Simulation summary

* VW2Te4Se2 (No. 156): MS-PBEl magnetic moment 0.12 μB per atom